First-principles data

[PET-OMat-S (machine-learned potential)] ordered CdS0.5Se0.5 [P3m1], (10-10) plane strained biaxially by +2.4%: energy relative to the unstrained cell = 7.047 meV/atom, mean in-plane stress, positive in tension = 1.666 GPa
[DFT (PBEsol)] delta2-molybdenum mononitride, +2.25% uniaxial deformation along [0001], cell otherwise fixed (remark: doubtful): energy relative to the unstrained cell = 11.59 meV/atom
[CHGNet 0.3.0 (machine-learned potential)] Ag3Co2CuSn2 [Amm2], +3% uniaxial deformation along [100], cell otherwise fixed: energy relative to the unstrained cell = 6.063 meV/atom, uniaxial stress, positive in tension = 3.653 GPa
[non-SCC DFTB (tight binding)] silicon dioxide [P6422], under uniaxial strain of -0.5% in the [11-20] direction: energy relative to the unstrained cell = 0.125 meV/atom, uniaxial stress, positive in tension = -0.617 GPa